Relaxed structures from a DFT study of these cases:
- an O vacancy with added F near the interface of SiO2 on the polar faces of GaN
- an O vacancy near the interface of SiO2 on the polar faces of GaN

They can include metastable forms and reference structures, such as a clean host or a free molecule. Learned potentials proposed many of the starting structures, and made any amorphous part.

A periodic cell (FGa79H6N75O72Si33, charge -1), relaxed in r2SCAN:
266
Lattice="11.4786 0 0 -0.4415 11.4701 0 0.483 -0.349 25.1699" pbc="T T T"
N 2.283 8.866 0.385
N 8.453 7.25 0.501
N 4.58 11.153 0.632
N 9.395 4.22 0.701
N 6.263 4.898 0.742
N 3.256 5.834 0.68
N 0.126 6.523 0.729
N 1.898 0.501 0.843
N 1.03 3.516 0.838
N 10.715 9.611 0.832
N 7.728 10.385 0.842
N 10.323 1.224 0.91
N 7.205 1.941 0.895
N 4.125 2.76 0.974
N 5.456 8.023 1.047
Ga 4.133 9.314 1.106
Ga 10.246 7.775 1.246
Ga 8.016 5.477 1.259
Ga 1.895 7.102 1.265
Ga 1.044 10.122 1.322
Ga 6.752 0.129 1.394
Ga 3.727 0.918 1.376
Ga 8.979 2.468 1.432
Ga 2.797 4.076 1.386
Ga 11.134 4.78 1.358
Ga 5.037 6.26 1.381
Ga 7.184 8.578 1.368
Ga 0.575 1.748 1.499
Ga 5.897 3.218 1.527
Ga 9.449 10.925 1.498
N 10.261 7.803 3.246
N 4.064 9.373 3.242
N 3.678 0.93 3.348
N 2.768 4.015 3.341
N 11.153 4.752 3.32
N 8.067 5.524 3.261
N 1.904 7.078 3.254
N 7.247 8.581 3.346
N 1.021 10.102 3.28
N 6.757 0.143 3.357
N 0.589 1.711 3.42
N 8.956 2.465 3.389
N 5.88 3.209 3.444
N 4.987 6.233 3.362
N 9.425 10.883 3.424
Ga 5.413 8.078 3.812
Ga 0.13 6.554 3.897
Ga 2.36 8.85 3.932
Ga 10.743 9.568 3.942
Ga 1.916 0.405 3.964
Ga 10.295 1.202 4.022
Ga 7.194 1.919 4.011
Ga 4.085 2.72 3.99
Ga 1.013 3.508 3.984
Ga 9.379 4.269 3.958
Ga 6.324 5.016 3.992
Ga 3.222 5.796 3.952
Ga 8.52 7.287 3.953
Ga 7.647 10.346 3.994
Ga 4.54 11.096 3.96
N 1.896 0.399 5.924
N 1.004 3.481 5.926
N 9.378 4.259 5.918
N 6.317 5.013 5.947
N 3.224 5.779 5.908
N 0.13 6.54 5.881
N 8.517 7.286 5.923
N 5.429 8.068 5.872
N 2.345 8.845 5.907
N 10.75 9.575 5.905
N 4.55 11.114 5.939
N 10.292 1.183 5.976
N 7.18 1.932 5.954
N 4.08 2.716 5.952
N 7.643 10.349 5.952
Ga 3.656 0.912 6.55
Ga 8.944 2.469 6.538
Ga 11.153 4.749 6.525
Ga 4.991 6.299 6.547
Ga 1.907 7.055 6.506
Ga 10.276 7.807 6.539
Ga 7.181 8.559 6.55
Ga 4.123 9.32 6.55
Ga 9.42 10.837 6.55
Ga 6.757 0.146 6.573
Ga 0.599 1.692 6.562
Ga 5.861 3.232 6.556
Ga 2.755 4.014 6.556
Ga 8.062 5.521 6.598
Ga 1.019 10.097 6.573
N 1.929 7.052 8.442
N 6.767 0.146 8.537
N 3.644 0.91 8.511
N 0.609 1.677 8.529
N 8.925 2.459 8.473
N 5.847 3.232 8.511
N 2.722 4.017 8.503
N 11.144 4.723 8.478
N 4.992 6.279 8.531
N 10.268 7.806 8.5
N 7.2 8.562 8.536
N 4.13 9.32 8.547
N 9.44 10.819 8.506
N 8.038 5.512 8.569
N 1.018 10.101 8.559
Ga 10.272 1.18 9.02
Ga 0.162 6.527 9.005
Ga 7.167 1.953 9.135
Ga 4.052 2.734 9.064
Ga 9.377 4.224 9.133
Ga 2.339 8.802 9.138
Ga 4.546 11.135 9.117
Ga 1.911 0.403 9.223
Ga 0.981 3.47 9.182
Ga 6.264 4.992 9.233
Ga 3.221 5.781 9.172
Ga 8.513 7.291 9.194
Ga 5.462 8.031 9.196
Ga 10.751 9.55 9.207
Ga 7.676 10.344 9.165
N 10.237 1.186 10.903
N 0.222 6.521 10.876
N 3.988 2.76 10.952
N 7.126 1.955 11.09
N 9.359 4.202 11.077
N 3.228 5.768 11.101
N 2.373 8.8 11.095
N 7.741 10.366 11.12
N 4.534 11.151 11.106
N 0.905 3.435 11.212
N 8.511 7.268 11.181
N 5.485 8.048 11.232
N 1.929 0.405 11.298
N 6.214 4.956 11.256
N 10.791 9.487 11.25
Ga 4.13 9.341 11.472
Ga 11.106 4.842 11.612
Ga 6.796 0.156 11.701
Ga 3.75 1.045 11.741
Ga 0.442 1.581 11.691
Ga 8.921 2.413 11.675
Ga 5.72 3.118 11.722
Ga 10.348 7.599 11.666
Ga 9.537 10.905 11.683
Ga 2.723 4.004 11.791
Ga 8.016 5.447 11.765
Ga 1.896 6.999 11.786
Ga 7.27 8.615 11.883
Ga 1.093 10.029 11.922
Ga 4.913 6.266 11.963
O 10.631 6.021 13.075
O 10.934 0.293 13.202
O 4.872 2.009 13.206
H 2.739 3.943 13.316
H 1.683 6.919 13.294
O 6.628 -0.184 13.441
O 8.92 1.97 13.438
O 8.17 5.291 13.557
O 7.401 8.921 13.682
O 1.439 9.729 13.672
O 4.788 6.345 13.796
Si 9.59 5.558 14.248
Si 9.801 0.902 14.26
Si 7.055 10.335 14.402
Si 4.937 2.379 14.81
O 8.468 11.107 14.771
O 6.035 3.593 14.88
O 3.148 8.042 14.922
O 10.103 4.225 14.982
Si 2.357 9.452 14.951
O 3.512 10.607 14.972
Si 3.917 6.634 15.127
O 3.479 2.865 15.315
O 2.802 5.446 15.326
O 9.6 6.801 15.288
O 10.558 1.652 15.478
O 0.95 3.477 15.677
O 6.076 10.199 15.703
O 5.397 1.155 15.756
Si 10.863 3.177 15.944
Si 2.47 3.978 15.921
O 7.344 5.801 16.03
Si 4.712 11.031 15.984
Si 6.752 4.274 16.169
O 1.499 9.506 16.308
Si 8.488 6.906 16.445
O 4.761 6.74 16.55
O 7.88 3.256 16.708
O 8.149 8.483 16.662
O 10.464 9.833 16.856
O 5.597 4.395 17.305
O 10.323 3.312 17.486
O 2.612 4.036 17.506
Si 0.455 9.533 17.513
Si 8.984 9.613 17.49
O 4.221 10.717 17.494
O 8.071 10.937 17.682
Si 5.235 5.882 17.87
O 9.081 6.431 17.873
Si 8.789 3.165 18.058
O 0.46 8.1 18.296
O 0.889 10.731 18.534
O 6.569 6.382 18.692
O 8.524 1.779 18.83
Si 2.704 4.789 18.914
O 4.017 5.747 18.918
Si 4.843 -0.261 19.028
Si 7.972 0.271 19.001
O 9.338 9.16 19.01
O 8.328 4.325 19.1
Si 8.104 5.936 19.077
O 6.383 0.203 19.166
O 3.952 1.081 19.235
O 1.394 5.712 19.165
Si 0.944 7.214 19.574
O 2.842 3.571 19.946
O 3.983 9.977 20.027
Si 1.179 -0.229 20.076
O 2.265 7.93 20.164
O 1.67 1.289 20.348
Si 3.132 2.023 20.283
O 8.121 11.04 20.344
Si 9.407 10.068 20.361
O 8.582 6.591 20.462
O 10.664 11.076 20.466
O 11.209 7.074 20.662
Si 2.829 9.239 20.926
O 1.61 10.295 21.043
Si 9.747 7.327 21.323
O 9.48 8.92 21.473
O 4.047 2.149 21.599
F 5.423 7.225 21.727
O 5.267 -0.028 22.413
O 3.148 8.725 22.451
Si 4.865 1.477 22.811
O 9.606 6.761 22.849
Si 5.46 7.296 23.327
O 6.096 2.262 23.512
O 4.886 4.47 23.516
O 2.441 5.516 23.464
O 9.825 2.267 23.602
O 8.39 4.422 23.63
O 11.126 4.627 23.562
O 6.929 6.526 23.637
O 0.887 7.829 23.581
O 1.11 1.224 23.736
O 7.707 -0.308 23.768
Si 2.187 8.745 23.787
O 8.203 8.657 23.775
O 5.391 8.815 23.795
O 1.751 10.305 23.797
Ga 5.537 10.604 23.834
O 9.862 10.674 23.806
O 3.683 1.186 23.949
Ga 0.753 6.017 23.934
Si 8.44 7.079 23.95
Si 9.828 3.806 24.045
Ga 6.607 4.052 23.956
Si 3.928 5.639 24.045
Ga 10.849 0.901 24.112
Si 8.405 10.167 24.241
Si 2.338 0.363 24.261
H 7.639 1.57 25.039
H 1.491 3.092 24.986
H 11.135 9.355 24.983
H 4.681 2.425 25.128

A periodic cell (FGa79H6N75O72Si33, charge -1), relaxed in r2SCAN:
266
Lattice="11.4786 0 0 -0.4415 11.4701 0 0.483 -0.349 25.1699" pbc="T T T"
N 2.345 8.863 0.387
N 8.516 7.102 0.453
N 3.289 5.774 0.649
N 5.562 8.066 0.611
N 4.609 11.145 0.573
N 9.447 4.163 0.715
N 6.304 4.878 0.698
N 0.177 6.473 0.701
N 1.911 0.48 0.801
N 1.062 3.48 0.823
N 10.744 9.557 0.785
N 7.765 10.358 0.837
N 10.341 1.179 0.853
N 7.237 1.929 0.873
N 4.15 2.732 0.929
Ga 10.311 7.723 1.239
Ga 4.13 9.351 1.154
Ga 5.072 6.26 1.298
Ga 1.93 7.096 1.26
Ga 1.071 10.098 1.295
Ga 6.78 0.118 1.388
Ga 3.732 0.894 1.356
Ga 2.816 4.019 1.418
Ga 11.195 4.745 1.396
Ga 8.074 5.397 1.355
Ga 7.331 8.529 1.359
Ga 0.591 1.714 1.476
Ga 9.017 2.405 1.457
Ga 5.916 3.18 1.514
Ga 9.502 10.886 1.486
N 5.051 6.276 3.239
N 1.951 7.061 3.215
N 10.299 7.777 3.214
N 4.152 9.321 3.157
N 1.069 10.081 3.244
N 6.802 0.13 3.328
N 3.721 0.901 3.307
N 2.823 3.999 3.334
N 11.196 4.732 3.32
N 8.112 5.488 3.277
N 7.269 8.537 3.278
N 0.625 1.692 3.384
N 9.004 2.438 3.379
N 5.923 3.203 3.409
N 9.472 10.855 3.393
Ga 3.28 5.795 3.926
Ga 0.177 6.537 3.91
Ga 5.471 8.064 3.909
Ga 2.408 8.833 3.91
Ga 10.794 9.548 3.948
Ga 4.59 11.082 3.949
Ga 1.952 0.388 3.961
Ga 10.344 1.173 4.04
Ga 7.241 1.909 4.024
Ga 4.136 2.69 3.994
Ga 1.058 3.481 3.999
Ga 9.434 4.229 3.998
Ga 6.352 5.008 3.989
Ga 8.574 7.263 3.967
Ga 7.695 10.33 3.985
N 1.944 0.397 5.893
N 7.24 1.928 5.943
N 4.143 2.706 5.921
N 1.057 3.475 5.912
N 9.426 4.243 5.923
N 6.361 5.014 5.917
N 3.294 5.788 5.857
N 0.184 6.538 5.857
N 8.565 7.279 5.904
N 5.489 8.064 5.866
N 2.41 8.844 5.857
N 10.797 9.57 5.886
N 7.697 10.337 5.921
N 4.601 11.101 5.895
N 10.345 1.174 5.961
Ga 3.702 0.906 6.549
Ga 2.819 4.014 6.537
Ga 11.206 4.748 6.541
Ga 1.964 7.057 6.5
Ga 6.81 0.14 6.578
Ga 0.649 1.685 6.591
Ga 9.008 2.448 6.589
Ga 5.92 3.225 6.571
Ga 8.113 5.511 6.62
Ga 5.045 6.291 6.574
Ga 10.331 7.804 6.553
Ga 7.247 8.56 6.582
Ga 4.17 9.322 6.567
Ga 1.072 10.094 6.575
Ga 9.475 10.841 6.582
N 2.807 4.037 8.45
N 1.981 7.065 8.418
N 6.824 0.153 8.514
N 3.697 0.921 8.476
N 0.671 1.695 8.519
N 9.006 2.447 8.508
N 5.922 3.239 8.503
N 11.192 4.743 8.461
N 5.06 6.295 8.52
N 10.316 7.812 8.486
N 7.257 8.571 8.533
N 4.187 9.328 8.523
N 1.074 10.107 8.526
N 9.495 10.844 8.516
N 8.096 5.513 8.573
Ga 0.213 6.539 9.022
Ga 4.113 2.74 9.052
Ga 2.393 8.82 9.145
Ga 4.596 11.154 9.117
Ga 10.373 1.188 9.152
Ga 7.238 1.952 9.166
Ga 1.06 3.5 9.174
Ga 9.444 4.22 9.173
Ga 3.279 5.795 9.161
Ga 8.57 7.298 9.217
Ga 5.518 8.048 9.221
Ga 10.805 9.563 9.215
Ga 7.732 10.36 9.193
Ga 1.957 0.419 9.262
Ga 6.319 4.999 9.258
N 4.056 2.778 10.926
N 0.264 6.562 10.887
N 10.385 1.195 11.035
N 7.199 1.962 11.106
N 1.026 3.562 11.103
N 9.423 4.199 11.112
N 3.306 5.821 11.065
N 2.438 8.822 11.088
N 7.775 10.374 11.123
N 4.591 11.185 11.067
N 8.561 7.282 11.193
N 5.537 8.075 11.235
N 10.838 9.501 11.199
N 1.99 0.416 11.261
N 6.263 4.977 11.269
Ga 4.189 9.389 11.491
Ga 11.188 4.859 11.629
Ga 6.843 0.165 11.726
Ga 3.771 1.062 11.727
Ga 9.025 2.381 11.748
Ga 5.776 3.122 11.716
Ga 10.401 7.642 11.676
Ga 9.577 10.899 11.741
Ga 2.793 4.05 11.751
Ga 8.076 5.452 11.774
Ga 1.956 7.026 11.773
Ga 7.318 8.639 11.911
Ga 1.124 10.073 11.875
Ga 0.603 1.768 12.021
Ga 4.953 6.304 11.971
O 10.681 6.017 13.107
O 4.9 2.025 13.189
H 2.912 4.057 13.272
H 1.777 6.878 13.28
O 6.039 11.119 13.403
O 8.795 1.819 13.467
O 10.093 11.242 13.461
O 8.189 5.325 13.573
O 1.355 9.618 13.616
O 7.417 8.901 13.728
O 4.718 6.456 13.803
Si 9.621 5.546 14.257
Si 9.603 0.739 14.365
Si 6.903 10.261 14.46
Si 4.913 2.384 14.787
O 5.997 3.611 14.893
Si 2.231 9.466 14.933
O 3.349 10.657 14.936
O 10.076 4.182 14.978
Si 3.839 6.661 15.142
O 3.026 8.06 15.071
O 8.108 11.176 15.078
O 3.461 2.86 15.321
O 2.755 5.434 15.324
O 9.606 6.767 15.336
O 10.461 1.573 15.485
O 5.375 1.132 15.699
O 0.915 3.41 15.696
O 5.831 10.047 15.682
Si 10.819 3.094 15.908
Si 2.423 3.957 15.903
Si 4.572 11.032 15.932
O 7.309 5.794 16.064
Si 6.712 4.27 16.184
O 1.334 9.645 16.262
Si 8.46 6.898 16.448
O 4.71 6.724 16.564
O 7.83 3.244 16.725
O 8.069 8.465 16.662
O 10.297 9.946 16.866
O 5.563 4.385 17.335
O 10.29 3.268 17.468
O 2.566 4.056 17.5
Si 8.828 9.645 17.484
Si 0.306 9.653 17.466
O 4.077 10.831 17.465
O 7.837 10.897 17.736
Si 5.186 5.874 17.874
O 9.035 6.461 17.905
Si 8.766 3.149 18.047
O 0.353 8.208 18.232
O 0.726 10.832 18.526
O 6.513 6.361 18.737
O 8.49 1.773 18.846
Si 2.615 4.857 18.877
O 3.966 5.76 18.935
Si 4.702 -0.105 18.97
Si 7.823 0.313 19.017
O 9.218 9.197 19.015
O 8.318 4.317 19.104
O 1.33 5.829 19.086
Si 8.059 5.922 19.078
O 6.231 0.374 19.174
O 3.791 1.224 19.195
Si 0.87 7.328 19.486
O 2.659 3.679 19.976
O 3.849 10.143 19.979
Si 1.016 -0.144 20.064
O 2.176 8.053 20.104
Si 2.962 2.125 20.26
O 1.51 1.375 20.352
Si 9.253 10.111 20.356
O 7.948 11.059 20.369
O 8.525 6.564 20.495
O 10.507 11.126 20.49
O 11.142 7.2 20.59
Si 2.717 9.379 20.854
O 1.467 10.391 21.032
Si 9.689 7.392 21.263
O 9.309 8.954 21.482
O 3.901 2.226 21.584
O 5.338 0.103 22.305
O 3.157 8.91 22.343
Si 4.784 1.541 22.728
O 9.697 6.824 22.811
O 4.967 4.714 23.364
O 5.434 8.932 23.412
O 5.998 2.367 23.465
O 11.098 4.61 23.512
O 1.124 7.642 23.493
O 9.745 2.254 23.608
O 2.304 4.902 23.567
O 6.999 6.487 23.557
O 1.072 1.143 23.675
O 8.515 4.639 23.716
F 3.893 6.947 23.689
Si 2.31 8.695 23.725
O 7.718 -0.25 23.803
O 1.691 10.207 23.836
O 9.828 10.595 23.754
Ga 5.517 10.725 23.757
O 3.66 1.114 23.885
Ga 0.814 5.902 23.93
Si 8.618 6.369 23.902
O 7.953 8.62 23.874
Ga 6.529 4.079 23.98
Si 3.726 5.385 24.05
Ga 10.811 0.842 24.066
Si 9.914 3.753 24.11
Si 6.445 7.943 24.076
Si 2.307 0.293 24.219
Si 8.372 10.159 24.242
H 11.171 9.311 24.938
H 7.703 1.54 25.018
H 1.551 3.107 24.969
H 4.696 2.374 25.084

A periodic cell (FGa79H6N75O72Si33, net moment 1 μB), relaxed in r2SCAN:
266
Lattice="11.4786 0 0 -0.4415 11.4701 0 0.483 -0.349 25.1699" pbc="T T T"
N 2.272 8.872 0.393
N 8.442 7.255 0.503
N 9.386 4.225 0.688
N 6.26 4.891 0.729
N 3.252 5.836 0.655
N 0.12 6.522 0.708
N 4.567 11.169 0.652
N 1.885 0.507 0.837
N 1.02 3.519 0.824
N 10.703 9.613 0.819
N 7.72 10.391 0.835
N 10.313 1.229 0.894
N 7.199 1.942 0.884
N 4.116 2.768 0.961
N 5.446 8.043 1.068
Ga 4.066 9.368 1.135
Ga 10.253 7.776 1.243
Ga 11.125 4.781 1.349
Ga 8.014 5.471 1.259
Ga 1.88 7.101 1.256
Ga 1.023 10.133 1.321
Ga 6.748 0.14 1.401
Ga 3.705 0.936 1.38
Ga 8.973 2.471 1.425
Ga 2.78 4.071 1.379
Ga 5.017 6.199 1.373
Ga 7.249 8.598 1.38
Ga 0.561 1.753 1.493
Ga 5.889 3.208 1.522
Ga 9.448 10.935 1.489
N 1.897 7.079 3.239
N 10.251 7.806 3.236
N 4.076 9.354 3.221
N 3.671 0.93 3.344
N 2.766 4.021 3.33
N 11.146 4.755 3.308
N 8.06 5.526 3.252
N 4.988 6.266 3.328
N 7.216 8.576 3.329
N 1.018 10.104 3.274
N 6.752 0.147 3.354
N 0.581 1.714 3.411
N 8.948 2.468 3.378
N 5.871 3.216 3.435
N 9.417 10.882 3.413
Ga 3.213 5.801 3.945
Ga 0.121 6.554 3.897
Ga 5.407 8.083 3.906
Ga 2.349 8.847 3.928
Ga 10.738 9.571 3.943
Ga 1.905 0.41 3.968
Ga 10.288 1.205 4.022
Ga 7.19 1.927 4.012
Ga 4.078 2.722 3.994
Ga 1.006 3.512 3.982
Ga 9.376 4.269 3.957
Ga 6.321 5.02 3.987
Ga 8.516 7.283 3.952
Ga 7.641 10.354 3.994
Ga 4.536 11.102 3.958
N 1.89 0.401 5.919
N 7.174 1.935 5.948
N 4.074 2.718 5.947
N 1 3.484 5.917
N 9.372 4.262 5.91
N 6.307 5.019 5.933
N 3.225 5.783 5.893
N 0.126 6.542 5.872
N 8.509 7.291 5.911
N 5.424 8.069 5.892
N 2.345 8.848 5.894
N 10.745 9.577 5.898
N 7.637 10.347 5.943
N 4.543 11.111 5.927
N 10.286 1.185 5.968
Ga 8.939 2.471 6.54
Ga 11.149 4.75 6.527
Ga 1.904 7.057 6.505
Ga 10.273 7.809 6.54
Ga 6.752 0.148 6.574
Ga 3.649 0.914 6.553
Ga 0.594 1.695 6.565
Ga 5.856 3.234 6.557
Ga 2.749 4.015 6.557
Ga 8.056 5.523 6.597
Ga 4.983 6.292 6.567
Ga 7.185 8.563 6.569
Ga 4.11 9.328 6.569
Ga 1.014 10.099 6.576
Ga 9.417 10.84 6.552
N 1.927 7.054 8.435
N 6.762 0.146 8.531
N 3.641 0.911 8.507
N 0.606 1.678 8.524
N 8.92 2.46 8.468
N 5.843 3.234 8.505
N 2.718 4.019 8.498
N 11.141 4.723 8.473
N 4.988 6.28 8.534
N 10.264 7.806 8.493
N 7.196 8.563 8.538
N 4.125 9.322 8.547
N 9.436 10.82 8.501
N 8.033 5.514 8.561
N 1.015 10.101 8.555
Ga 10.269 1.182 9.021
Ga 0.159 6.527 9.005
Ga 7.163 1.955 9.136
Ga 4.048 2.736 9.068
Ga 9.374 4.226 9.133
Ga 2.334 8.803 9.146
Ga 4.542 11.138 9.127
Ga 1.907 0.404 9.231
Ga 0.976 3.469 9.188
Ga 6.262 4.991 9.24
Ga 3.214 5.781 9.179
Ga 8.512 7.29 9.199
Ga 5.458 8.033 9.207
Ga 10.747 9.55 9.212
Ga 7.673 10.347 9.169
N 10.233 1.186 10.899
N 0.221 6.522 10.872
N 3.985 2.76 10.953
N 7.123 1.956 11.087
N 9.356 4.204 11.072
N 3.225 5.768 11.102
N 2.371 8.8 11.098
N 7.739 10.367 11.118
N 4.532 11.152 11.108
N 0.9 3.433 11.212
N 8.509 7.267 11.177
N 5.482 8.049 11.232
N 1.927 0.405 11.295
N 6.213 4.955 11.253
N 10.789 9.487 11.251
Ga 4.128 9.342 11.485
Ga 11.104 4.843 11.612
Ga 6.796 0.158 11.705
Ga 3.747 1.047 11.749
Ga 0.434 1.576 11.706
Ga 8.919 2.415 11.674
Ga 5.717 3.118 11.729
Ga 10.347 7.596 11.674
Ga 9.536 10.907 11.682
Ga 2.718 4.002 11.796
Ga 8.014 5.448 11.768
Ga 1.892 6.999 11.79
Ga 7.27 8.615 11.883
Ga 1.091 10.031 11.929
Ga 4.911 6.264 11.965
O 10.625 6.029 13.067
O 10.952 0.314 13.192
O 4.872 2.009 13.207
H 2.736 3.94 13.32
H 1.675 6.916 13.297
O 6.635 -0.187 13.442
O 8.923 1.971 13.434
O 8.171 5.292 13.558
O 7.411 8.917 13.678
O 1.444 9.733 13.676
O 4.798 6.335 13.794
Si 9.591 5.56 14.247
Si 9.811 0.909 14.256
Si 7.069 10.333 14.399
Si 4.942 2.378 14.814
O 8.489 11.1 14.752
O 6.044 3.59 14.876
O 3.16 8.039 14.903
O 10.113 4.224 14.969
Si 2.369 9.449 14.95
O 3.526 10.601 14.967
Si 3.926 6.632 15.124
O 3.488 2.867 15.322
O 2.811 5.447 15.328
O 9.609 6.8 15.289
O 10.562 1.655 15.477
O 0.958 3.478 15.67
O 6.096 10.2 15.702
O 5.405 1.152 15.755
Si 10.871 3.181 15.94
Si 2.475 3.98 15.923
O 7.354 5.799 16.034
Si 4.727 11.026 15.978
Si 6.759 4.273 16.166
O 1.523 9.492 16.316
Si 8.498 6.905 16.447
O 4.771 6.744 16.546
O 7.886 3.254 16.707
O 8.163 8.482 16.666
O 10.489 9.816 16.866
O 5.601 4.396 17.299
O 10.331 3.319 17.48
O 2.602 4.043 17.51
Si 0.479 9.519 17.521
Si 9.005 9.606 17.495
O 4.241 10.702 17.488
O 8.098 10.934 17.684
Si 5.244 5.885 17.863
O 9.092 6.43 17.876
Si 8.798 3.165 18.053
O 0.493 8.092 18.317
O 0.911 10.716 18.546
O 6.576 6.381 18.694
O 8.538 1.78 18.828
Si 2.72 4.788 18.919
O 4.028 5.754 18.915
Si 7.993 0.27 18.997
O 9.357 9.154 19.018
Si 4.424 11.197 19.017
O 8.335 4.322 19.101
Si 8.111 5.932 19.072
O 6.403 0.192 19.168
O 3.967 1.063 19.224
O 1.414 5.705 19.207
Si 0.961 7.209 19.599
O 2.887 3.566 19.946
O 4.011 9.965 20.027
Si 1.201 -0.232 20.081
O 2.273 7.926 20.219
O 1.682 1.293 20.338
Si 3.15 2.011 20.265
O 8.145 11.047 20.346
Si 9.424 10.067 20.364
O 8.582 6.585 20.465
O 10.692 11.058 20.488
O 11.216 7.073 20.68
Si 2.857 9.249 20.936
O 1.65 10.316 21.062
Si 9.746 7.327 21.316
O 9.475 8.918 21.482
O 4.065 2.111 21.589
F 5.498 7.399 21.747
O 5.246 -0.082 22.443
O 3.198 8.754 22.48
Si 4.86 1.44 22.807
O 9.595 6.76 22.851
Si 5.448 7.297 23.333
O 2.434 5.49 23.444
O 6.088 2.231 23.514
O 4.899 4.468 23.486
O 11.115 4.624 23.548
O 9.8 2.268 23.597
O 8.376 4.432 23.622
O 0.909 7.82 23.565
O 1.099 1.231 23.727
O 6.9 6.537 23.703
O 7.68 -0.325 23.767
O 8.179 8.654 23.777
Si 2.189 8.755 23.782
O 1.724 10.302 23.804
O 9.848 10.678 23.797
O 3.674 1.177 23.948
Ga 6.606 4.013 23.938
Ga 0.747 6.011 23.909
Si 8.435 7.078 23.947
Ga 5.517 10.579 23.872
Si 9.816 3.808 24.03
Si 3.917 5.614 24.015
O 5.385 8.757 24.015
Ga 10.838 0.907 24.092
Si 8.395 10.168 24.228
Si 2.322 0.365 24.253
H 7.631 1.565 25.028
H 1.48 3.091 24.972
H 11.128 9.359 24.97
H 4.668 2.419 25.116
